At the r2SCAN+rVV10 level, FrCuPaS3 [Cmcm] shows an electrons per atom (filled shells, Cu 3d) of 9.7, a band centre from the valence band top (filled shells, Cu 3d) of -3.04 eV, an electrons per atom (filled shells, Pa 6d) of 2.5, an electrons per atom (filled shells, Pa 5f) of 1.9, a band centre from the valence band top (filled shells, Pa 5f) of -1.28 eV and an electrons per atom (filled shells, S 3p) of 4.7.

At the DFT (r2SCAN) level, V2MoIn [P4/mmm] shows an electrons per atom (filled shells, V 3d) of 3.9, a band centre from the Fermi level (filled shells, V 3d) of -1.77 eV, an electrons per atom (filled shells, Mo 4d) of 5.4, a band centre from the Fermi level (filled shells, Mo 4d) of -2.47 eV, an electrons per atom (filled shells, In 5s) of 1.1 and a band centre from the Fermi level (filled shells, In 5s) of -6.48 eV.

According to DFT (r2SCAN), V3PdPt4 [Pmmm] has an electrons per atom (filled shells, V 3d) of 3.8, a band centre from the Fermi level (filled shells, V 3d) of -2.09 eV, an electrons per atom (filled shells, Pd 4d) of 9.2, a band centre from the Fermi level (filled shells, Pd 4d) of -3.54 eV, an electrons per atom (filled shells, Pt 5d) of 8.9 and a band centre from the Fermi level (filled shells, Pt 5d) of -4.09 eV.

At the r2SCAN+U level, Ba2SnVO6 [I4/mmm] shows an electrons per atom (filled shells, Ba 5p) of 5.9, a band centre from the valence band top (filled shells, Ba 5p) of -11.17 eV, an electrons per atom (filled shells, Sn 5s) of 0.6, a band centre from the valence band top (filled shells, Sn 5s) of -7.70 eV, an electrons per atom (filled shells, Sn 5p) of 0.9 and a band centre from the valence band top (filled shells, Sn 5p) of -5.05 eV.

According to DFT (r2SCAN), Sr2Ni3IrSn4 [P-4m2] has an electrons per atom (filled shells, Sn 5p) of 3.1 and a band centre from the Fermi level (filled shells, Sn 5p) of -2.96 eV.

According to r2SCAN+U+rVV10, (NH4)2MoCl6 [C2/m] has an electrons per atom (filled shells, N 2p) of 4.2, a band centre from the valence band top (filled shells, N 2p) of -7.88 eV, an electrons per atom (filled shells, H 1s) of 0.4, a band centre from the valence band top (filled shells, H 1s) of -7.88 eV, an electrons per atom (filled shells, Mo 4d) of 4.1 and a band centre from the valence band top (filled shells, Mo 4d) of -2.99 eV.

According to r2SCAN+U, CsCrMoF6 [C2/c] has an electrons per atom (filled shells, F 2p) of 5.7 and a band centre from the valence band top (filled shells, F 2p) of -5.96 eV.

At the r2SCAN+U level, Tutton salt Cs2Co(SO4)2·6H2O shows an electrons per atom (filled shells, Cs 5p) of 6.0, a band centre from the valence band top (filled shells, Cs 5p) of -6.35 eV, an electrons per atom (filled shells, Co 3d) of 7.2, a band centre from the valence band top (filled shells, Co 3d) of -1.95 eV, an electrons per atom (filled shells, H 1s) of 0.4 and a band centre from the valence band top (filled shells, H 1s) of -7.57 eV.